[PBE0-D3(BJ)/SMD//B3LYP-D4] Si–O bond cleavage in Si(OSiH3)(OH)2-OSiH3 (a cluster model of SiO2) by H3PO4 in aqueous solution, microsolvated by 4 extra waters, 1 mol/L etchant, associative route (remark: this method missed its lab check; in ωB97M-V/SMD it lies below a neighboring minimum, so is no barrier from that side): Gibbs free energy of the second transition state (H transfer) relative to the separated reactants at 25 °C = 65.0 kJ/mol, TS3 free energy vs. free reactants (Si-O bond rupture, 25 °C) = 67.8 kJ/mol
[r2SCAN on r2SCAN+rVV10 geometries] clean TiN(100) slab, N atom (in C4H13N2Si; bonded to 2 C and Si) of the adsorbed product of the step SiH(NMe2)3 → SiH(NMe2)2* + NMe2*, coverage = 0.86/nm2 (remark: the program warned about the relaxation's electronic state; the product may have lower forms): atoms-in-molecules (AIM) charge on N in the ground state = -1.53 e
[r2SCAN] amorphous In-Ga-Zn oxide (In:Ga:Zn = 2:3:1), In atom (bonded to 5 O; 3.98 Å from the defect) at an O vacancy (charge 0; the missing O was bonded to 3 In and 1 Ga; nearest metals In at 1.7 Å, In at 2.3 Å, Ga at 2.5 Å, Ga at 2.8 Å and In at 2.8 Å) (remark: not checked against measurements; a learned potential made the glass; with the core hole its sign may differ): In 1s binding energy shift in the initial-state approximation, relative to the In mean in the pristine film = 0.14 eV, initial-state chemical shift of the In 1s XPS binding energy from the same atom's defect-free value = -0.10 eV
[rev-vdW-DF2//r2SCAN+rVV10] otherwise clean InN(10-10), reaction Al(CH3)2* + H* → AlCH3* + CH4(g) (elimination from an adsorbed fragment; the group's CH3 leaves with the other site's H) at two bonded surface atoms (In-H and N-Al(CH3)2), 1.61 nm² cell (remark: not checked against measurements; the initial surface has a lower form; the surface rearranged as it relaxed): overall reaction energy, products separated = -0.39 eV, ΔE_rxn (adsorbed products, before desorption) = -0.55 eV
[HSE06-D3(BJ)//r2SCAN+rVV10 with a ωB97M-V cluster correction] SiO2(101) (α-cristobalite, 4.9 single silanols/nm²), reaction O-AlMe(OiPr)* + H2O → O-AlMe(OH)* + iPrOH (co-reactant's ligand exchange; following O-H* + AlMe2(OiPr) → O-AlMe(OiPr)* + CH4; the grafted Al is bonded to one O and one OH of the surface), simulation box cross-sectional area: 1.63 nm2 (remark: not checked against measurements; includes a rearrangement of the surface): adsorption energy prior to reaction (negative values indicate binding) = -0.97 eV
[LDA] beryllium- and hafnium-codoped wurtzite AlN, with 8.33% and 8.33% of cation sites occupied, respectively, zero stress, single Al40Be4Hf4N48 SQS, homogeneous polarization switching via the nonpolar h-BN-like phase (remark: not checked against measurements): activation barrier for ferroelectric switching = 141.1 meV per formula unit, reaction energy of polarization switching, E_final − E_initial, without dopant rearrangement = -5.7 meV per formula unit, P_s = ΔP/2 along the c axis = 127.6 μC/cm²
[rev-vdW-DF2] elementary step Zn(C2H5)2F* + * → Zn(C2H5)2* + F* on W(110) (remark: further bonds break past the saddle): length of the breaking Zn-F bond in the transition state = 2.54 Å, ν‡ (magnitude of the imaginary frequency, fixed slab) = 123 cm⁻¹, net Bader charge of the adsorbate at the transition state = -0.84 e, E_ZPE(TS) − E_ZPE(IS) = -0.02 eV
[rev-vdW-DF2] reaction SiOC(CH3)(CHC(CH3)(O))* → acac* + Si* on Co/Si-terminated CoSi2(110), acac: acetylacetonate (remark: this method missed its lab check): activation energy from the adsorbed reactant = 0.35 eV
[r2SCAN+rVV10] a free-standing (010) film of 10 cation layers cut from β (C2/m) Ga2O3, indexed on a 12.2 × 3.0 × 5.8 Å cell, with 3 × (O added as a peroxide) on each face per 69 Å² cell (remark: not checked against measurements): mean bond length of surface oxygen with 2 cation neighbours = 1.79 Å, average Bader charge on surface O atoms bonded to 2 cations = -1.20 e, mean bond length of surface oxygen with 3 cation neighbours = 1.93 Å, average Bader charge on surface O atoms bonded to 3 cations = -1.25 e, mean bond length of peroxide O bound to 1 cation (at the surface) = 1.86 Å, mean Bader charge of peroxide O bound to 1 cation (at the surface) = -0.57 e
[PBEsol ΔSCF on r2SCAN+rVV10 geometries] amorphous Al2O3 with 7.2 OH groups/nm², N atom (bonded to 2 C and Zr, and to Al of the surface) of intact adsorbed Zr(NEtMe)4, coverage = 0.45/nm2 (remark: not checked against measurements; one small patch, and a learned potential made the glass; the surface is metastable, as it has a lower form; at best metastable, as a reacted form is lower; a bond of the surface opens): N 1s binding energy minus that of N bonded to 2 C and Zr in gas-phase Zr(NEtMe)4 = 0.62 eV
[rev-vdW-DF2] CH3CCHCCH2 adspecies on the Al termination of Ni2Al3(10-11): net Bader charge of the adsorbate = -2.88 e, change in work function due to adsorption of one adsorbate per 1.21 nm² = 0.01 eV, highest harmonic wavenumber of the adsorbate = 2952 cm⁻¹
[DD-PBE0 on HSE06 geometries] HfZrO4 (Pc), Ti on Hf's site next to interstitial H, polar orthorhombic phase, Hf and Zr in alternate (001) planes, charge -3, spin 1, about C1 symmetry, nucleus: H with 1 Hf at 1.97 Å, 1 Zr at 1.97 Å and 2 O at 2.15 to 2.17 Å, part of the defect, 2.64 Å from the atom with the most spin: isotropic component of the ¹H hyperfine tensor = -1.29 MHz, axial component b of the ¹H hyperfine tensor (with A∥ = a + 2b) = 4.10 MHz, N↑ − N↓ in the atom's Voronoi cell = 0.020 electrons
[optB88-vdW//rev-vdW-DF2] reaction Rh(MeCp)(chd)* → Rh(chd)* + (MeCp)* on Rh(111) precovered with 7.6 O per nm², 1.57 nm² cell, chd: 1,3-cyclohexadiene (remark: the same calculation in rev-vdW-DF2 missed its lab check on clean surfaces' barriers; the layer has a lower arrangement that the search missed; the search may have missed a lower arrangement of the layer; any barrier to entering the layer is left out): E_TS relative to the gas-phase reactant = -0.46 eV
[r2SCAN] interstitial Ni in a-SiCN:H with 39 at.% H, charge state 0, averaged over cells (remark: not checked against measurements; the glass is a bond-switching model): migration barrier over 10 Å from the lowest-energy site = 1.82 eV
[HSE06] Si, substitutional Pt complexed with substitutional Sb (PtSi–SbSi), lowest-energy configuration for each charge state: formation enthalpy change ΔH_f of the defect (q = +1, E_F = E_VBM) at -1.5% hydrostatic volumetric strain = 91 meV, formation enthalpy change ΔH_f of the defect (q = +1, E_F = E_VBM) at +1.5% hydrostatic volumetric strain = -89 meV, change in defect formation energy at -2% biaxial strain in the (001) plane, most favorable orientation, charge state +1, Fermi level at the VBM = 58 meV, change in defect formation energy at +2% biaxial strain in the (001) plane, most favorable orientation, charge state +1, Fermi level at the VBM = -92 meV, change in defect formation energy at -1% strain under uniaxial stress along [110] for charge state +1, most favorable orientation, Fermi level at the VBM = 44 meV, change in defect formation energy at +1% strain under uniaxial stress along [110] for charge state +1, most favorable orientation, Fermi level at the VBM = -86 meV
[optB86b-vdW] a bilayer of GaSe-type Ga2SeTe (Se-Ga-Ga-Te from the bottom) on ZrSe2 sliding from AbC AbbA to AbC BccB stacking, sites lettered from the bottom, anions in capitals, strained to a common lattice (remark: not checked against measurements; rough, as the gap is nearly or fully closed): change in the electrostatic potential rise from the vacuum below to the vacuum above = -21.1 mV, 2D ferroelectric polarization (half the magnitude of the out-of-plane dipole change per area on switching) = 0.093 pC/m
[PBEsol on HSE06 geometries] AlN, C substitutional on N complexed with a Mg substitutional on Al (CN–MgAl), +1 charge state, S = 1/2, symmetry close to C1 (remark: this charge is never the stable one): total spin population on the Al atoms = 0.10 electrons, total spin population on the C atoms = 0.60 electrons, total spin population on the Mg atoms = 0.04 electrons, total spin population on the N atoms = 0.26 electrons
[r2SCAN+rVV10] Mo4 cluster adsorbed on the clean (-111) surface of monoclinic ZrO2, lowest-energy structure lying parallel to the surface: shortest Mo-Mo distance in the cluster = 2.20 Å, d_min(O_surf) = 2.11 Å, sum of the Bader charges of the cluster atoms = 0.94 e, net Hirshfeld spin moment of the cluster = 0.0 μB, cluster–support adhesion energy, E_adh (gas-phase cluster fixed in the adsorbed geometry as reference, positive for binding) = 6.48 eV
[HSE06] hafnon (HfSiO4), K substitutional on Si (KSi): q_max (stable charge states) = 3 e, lowest stable charge state = -3 e
[r2SCAN+rVV10] O-vacancy defect near the Al-doped HfO2/SiO2/Si(001) interfaces, 2.3 Å into the amorphous SiO2 from interface 2, the first interface of SiO2 with HfO2, total charge 0, reaction: Si-Si + H2 → Si-H + H-Si (remark: one path at one site in one model; not checked against measurements): forward activation energy = 1.82 eV, reverse reaction barrier = 2.74 eV, reaction energy ΔE_r (E_FS − E_IS) = -0.92 eV
[DD-PBE0 on HSE06 geometries] ZrSiO4 (I4_1/amd, no. 141), La substitutional on Zr complexed with a La substitutional on Zr (LaZr–LaZr), charge +2, spin 2, about C2 symmetry, nucleus: Zr with 8 O at 2.05 to 2.30 Å, 2.11 Å from the atom with the most spin, mean of 2 alike (remark: the defect's images may have set the spin's place; the isotropic part lacks core polarization): axial hyperfine parameter b of ⁹¹Zr (defined by A∥ = a + 2b) = 0.13 MHz
[r2SCAN+rVV10 on rev-vdW-DF2 geometries] bare wurtzite ZnO(10-10), ordered monolayer of the amine C12H27N (R-NH2 → RNH2*, R = dodecyl), packing density 4.47 molecules/nm², 3 per supercell (remark: not checked against measurements): energy of reaction per attached molecule starting from the unfunctionalised substrate and the gas (negative if downhill) = -2.31 eV
[TASK] H_i near the SiO2/Si(001) interface in model 2, depth 1.3 Å in Si (interface 1), bonded to 2 Si in charge state +1 and to 1 Si in charge state -1 (remark: one site in one model; the same calculation in HSE06 missed its lab check): effective U for charge state 0 = 0.29 eV
[HSE06] regular Si-Si bond with added H and Cl near the interface of Si4O5N2 on Si(001), depth in Si = 1.0 Å, relative to interface 1 (remark: one site in one model; the defect moves or rebonds away from this site): net spin moment of the cell at charge -2 = 0.00 μB
[ωB97X-D3(BJ)] protonolysis reaction WF6(g) + HBr(g) → WBrF5(g) + HF(g): change in entropy from reactants to products at 298 K and 1 bar = 11.4 J/(mol K), zero-point energy correction to the reaction enthalpy = 4.2 kJ/mol
[LC-ωPBE-D3(BJ)/SMD//B3LYP-D4] hydrolytic Si–N scission mediated by aqueous H3PO4 in a Si(NHSiH3)2(NH2)-NHSiH3 cluster representing silicon nitride, microsolvated by 3 extra waters, 1 mol/L etchant, associative route (remark: this method missed its lab check; the change with temperature is unreliable; another of the molecules may react from a side branch more easily; ωB97M-V's Si-N barriers are far below those from measured etch rates): log10 k (Eyring, per bond, k in s⁻¹, 80 °C, 1 M etchant) = 6.5
[PBEsol on HSE06 geometries] monoclinic HfO2 (P2_1/c, no. 14), Ti substitutional on Hf complexed with a N interstitial (Ti(Hf)–N(i)), charge 0, spin 1/2, about C1 symmetry, nucleus: Ti with 7 O at 1.94 to 2.54 Å and 1 N at 2.04 Å, part of the defect, 2.04 Å from the atom with the most spin (remark: transition-metal guests' couplings missed their lab check; this charge is never the stable one; the orbital term is left out, and may be large): ⁴⁷Ti anisotropic hyperfine coupling b (A∥ = a + 2b) = -0.29 MHz
[r2SCAN] InAlP2 in space group P-4m2 doped to 3.4×10²⁰ cm⁻³ with S on the P sublattice (1.56% of sites), ordered alloy, periodically repeated neutral dopants, lattice constants fixed at the undoped r2SCAN values, no SOC (remark: not checked against measurements): dopant-induced shift of the lowest CBM sublevel = -0.099 eV, spectral weight of the lowest CBM-derived level = 37 %, ΔE of the second-lowest split CBM level (doped minus undoped) = 0.003 eV, unfolding weight of the second CBM sublevel in order of increasing energy = 50 %, shift of the third-lowest component of the split CBM relative to the undoped CBM = 0.101 eV, SW of the third-lowest conduction-band-edge sublevel = 12 %
[PBEsol] an α-In2Se3-type monolayer of Al2S2Se (S-Al-Se-Al-S from the bottom), relaxed from a polar start, fourfold metal below and sixfold above (remark: not checked against measurements; another form is lower than the polar one): a-axis lattice constant = 3.601 Å, thickness d (outermost atomic plane to outermost atomic plane) = 6.03 Å, vertical position of the middle anion relative to the mean of the two metal heights (positive up) = 0.347 Å, out-of-plane 2D polarisation (positive upwards) = -17.52 pC/m, step in the planar-averaged electrostatic potential, upper vacuum minus lower = -1.979 V
[r2SCAN+rVV10] lithium- and boron-codoped wurtzite ZnO, with 25% and 25% of cation sites occupied, respectively, 0 GPa, Zn24Li12B12O48 quasirandom supercell, single configuration: Q_Bader(Li), mean = 0.90 e
[r2SCAN] alpha-quartz GeO2 (P3_121, no. 152), N substitutional on O complexed with a H interstitial (N(O)–H(i)), charge +1, C1 symmetry, local vibrational mode: the 3rd highest of 3, an asymmetric Ge-N-Ge stretch, in a phonon gap (remark: its lab check passed, but had no case like this): ω_harm = 666 cm⁻¹, harmonic LVM frequency (defect nitrogen as ¹⁵N instead of ¹⁴N) = 649 cm⁻¹
[PBEsol on HSE06 geometries] GaN, S substitutional on N complexed with a Ga vacancy defect (SN–VGa), charge -1, spin 1/2, about C1 symmetry, nucleus: N with 4 Ga at 1.95 to 1.96 Å, 2.97 Å from the atom with the most spin: a_iso(¹⁴N) = 3.43 MHz, nitrogen-14 anisotropic hyperfine parameter (A∥ − a)/2 = 1.95 MHz, C_Q(¹⁴N) = -0.12 MHz, N↑ − N↓ in the atom's Voronoi cell = 0.036 electrons